Simulation summary

Q: What does r2SCAN give for Li_Ag in rhombohedral silver fulminate (AgNCO) (site fraction 1/6)?
A: The substitution energy is -2.4 eV.

Task: estimate the WC result for Fe_Cu in MoCuAl4 intermetallic [P4/mmm] (site fraction 1/4) (remark: doubtful: it includes the strain energy of another functional's geometry).
Answer: substitution energy 0.8 eV

Q: What does PET-MAD-S 1.6 (machine-learned potential) give for P_C in TaNbCN [P3m1] (site fraction 1/9)?
A: The substitution energy is 0.3 eV.

Task: estimate the PBEsol result for Cl_Se (site 2 of 3) in Cd2Zn4S3Se3 [Pm] (site fraction 1/6).
Answer: substitution energy 0.8 eV

Q: What does PBEsol give for Br substituting for Te in Cd5S3Te2 [Cm] (1 in 6)?
A: The substitution energy is 0.0 eV.

Q: What does PBEsol give for As substituting for Al in NiAs-type AlP [P63/mmc] (1 in 18)?
A: The substitution energy is 1.5 eV.

Q: What does MACE-MPA-0 (machine-learned potential) give for K_Sr in BaSrMgTaO6 [F-43m] (site fraction 1/4)?
A: The substitution energy is 3.9 eV.

Q: What does r2SCAN give for Pt_Pd (12-fold site) in Pd5Al2 intermetallic [C2/c] (site fraction 1/20)?
A: The substitution energy is -0.2 eV.

Task: estimate the HSE06 result for P_O (site 1 of 3) in BiBO3 [P2_1/c] (site fraction 1/24).
Answer: substitution energy 5.9 eV

Task: estimate the PBEsol result for Mn_Ge in tungsten germanide WGe2 [I4/mmm] (site fraction 1/18).
Answer: substitution energy 0.9 eV

Task: estimate the r2SCAN+D3(BJ) result for Bi substituting for Te (site 4 of 4) in HfSnS2Te2 [P3m1] (1 in 12).
Answer: substitution energy 1.8 eV

Q: What does HSE06 give for Nb_Hf (site 1 of 2) in hafnium indium carbide Hf2InC [R3m] (site fraction 1/14) (remark: doubtful: it includes the strain energy of another functional's geometry)?
A: The substitution energy is 0.5 eV.

Q: What does r2SCAN+SOC give for Mg_Al in RuAl2 intermetallic [Fddd] (site fraction 1/16)?
A: The substitution energy is 1.6 eV.

Q: What does SG4 give for Al_Zn (site 5 of 7) in cadmium zinc telluride CdZn7Te8 [P3m1] (site fraction 1/21) (remark: doubtful: it includes the strain energy of another functional's geometry)?
A: The substitution energy is 1.2 eV.

Q: What does r2SCAN give for Se_Te (3-fold site) in AgTe3I [Pmna] (site fraction 1/24)?
A: The substitution energy is 0.0 eV.

Task: estimate the LDA result for Ta_V in L10 VIr [P4/mmm] (site fraction 1/16) (remark: doubtful: it includes the strain energy of another functional's geometry).
Answer: substitution energy -0.2 eV